Calculated properties

r2SCAN run on wurtzite GaN, Pd_Ga center, spin-polarized, total moment 2 μB at charge state +1 and 3 μB at charge state 0 (remark: the carrier changes its orbital on the way; such barriers missed their lab check, and real ones can be far lower) finished: classical capture barrier from the configuration-coordinate curves (electron capture at charge +1) = 1.31 eV, Marcus capture barrier (electron capture at charge +1) = 1.99 eV, Marcus capture barrier (hole capture at charge 0) = 0.01 eV
DD-r2SCAN run on m-HfO2, Ir_Hf center, overall spin moment 1 μB when the defect charge is -4, 0 μB when it is -5, metastable arrangement when it is -4 (remark: it has rearranged away from the named sites; one charge is never the lowest (negative U); an unsure charge correction; such barriers missed their lab check, and real ones can be far lower) finished: classical capture barrier from the configuration-coordinate curves (electron capture at charge -4) = 0.05 eV, Marcus capture barrier (electron capture at charge -4) = 0.04 eV